Calculated properties

Task: estimate the one-shot HSE06 on r2SCAN+rVV10 orbitals and geometries result for a freestanding corundum-type Ga2O3 (α phase, R-3c) nanosheet with (11-20) faces and a thickness of 2 cation layers (indices in the a, b, c = 5.0, 5.0, 13.4 Å setting, adsorbate-free) (remark: not checked against measurements; it may have no barrier to the lower form; only metastable; the k-mesh can miss a band edge).
Answer: electron affinity (from the bulk band edge, mean of both faces) 4.53 eV

Task: estimate the HSE06 on r2SCAN geometries result for an O atom (bonded to 1 In, 1 Ga and 2 Zn; to 1 In, 1 Ga and 1 Zn without the defect; 3.66 Å from the defect) at interstitial H (charge -1; as a hydroxyl; nearest metals Zn at 2.5 Å, Zn at 2.5 Å, Zn at 3.2 Å, Ga at 3.6 Å and In at 3.6 Å) in amorphous InGaZnO4 of low density (4.75 g/cm³) (remark: such values missed their lab check; a learned potential made the glass; metals trap two of the electrons, and in HSE06 such forms are almost never as stable as charge +1; the sign means little, as η is near 1).
Answer: quadrupole coupling C_Q of ¹⁷O -4.05 MHz